Computed values

[TPSS] monoclinic YGa3Sc6N10 (Pm, no. 6) (remark: doubtful: it includes the strain energy of another functional's geometry): formation energy = -1.3 eV per atom
[PBEsol] cubic Sc4Al3Ru (Im-3m, no. 229): formation energy = -0.5 eV per atom
[MACE-MPA-0+D3(BJ) (machine-learned potential)] monoclinic ordered In0.5Al0.5Se (Cm, no. 8) (remark: doubtful: it relaxed to a cell whose proportions differ from the given one's by over 8%): formation energy = -0.5 eV per atom
[PBE] rhombohedral AlVC2 (R3m, no. 160) (remark: doubtful: it includes the strain energy of another functional's geometry): formation energy = 0.1 eV per atom
[PBE] cubic AgCuNiSn (F-43m, no. 216): formation energy = 0.0 eV per atom
[r2SCAN+SOC] cubic cesium hexafluoroplatinate(IV) (Fm-3m, no. 225): formation energy = -2.4 eV per atom
[PBEsol] cuprite cuprous oxide: formation energy = -0.4 eV per atom [measured: formation enthalpy = -170 kJ/mol (cuprite)]
[LDA] orthorhombic yttrium scandate (Pnma, no. 62) (remark: doubtful: it includes the strain energy of another functional's geometry): formation energy = -3.9 eV per atom
[PET-MAD-S 1.6 (machine-learned potential)] orthorhombic GaAl2P2As (Imm2, no. 44): formation energy = -0.6 eV per atom
[PBEsol] La9Pd2Pt4 (P1): formation energy = -0.8 eV per atom
[PBE+D3(BJ)] CeLaTe6 (Amm2), sheet, 1 layer: formation energy = -1.0 eV per atom
[LDA] tetragonal ordered Cd0.2Zn0.8Se (I-4m2, no. 119): formation energy = -0.6 eV per atom